Calculated properties

r²SCAN+rVV10 predicts that the etch step (*C)Si(OH)3 + H2O(g) → *CH + Si(OH)4(g) (H2O breaking the last Si-C back bond; once the site has reacted with 2 H2O) on 4H-SiC(0001), with one H on each top Si atom (0.98 nm² cell) (remark: on the hexagonally stacked one of this polytype's two terraces; charges from the smooth valence density) has a net Bader charge on the C atom involved in the reaction at the transition state of -2.44 e, a net Bader charge on the Si atom involved in the reaction at the transition state of 2.93 e, a net Bader charge on the O atom involved in the reaction at the transition state of -1.34 e and a net Bader charge on the H atom involved in the reaction at the transition state of 0.65 e.
r²SCAN+rVV10 predicts that the reaction AsH2C(CH3)3(g) + CH3* → AsHC(CH3)3* + CH4(g) (exchange with a surface group; the molecule's H atom bonds to the surface group's C atom, and the rest of the molecule stays on the surface) at a surface Ga atom on otherwise clean 2×2-reconstructed GaAs(111)A (adjacent As-H group, surface supercell of 1.66 nm²) has a net Bader charge of the reacting C atom at the saddle point of -0.42 e, a net Bader charge of the reacting As atom at the saddle point of 0.29 e and a net Bader charge of the reacting H atom at the saddle point of 0.17 e.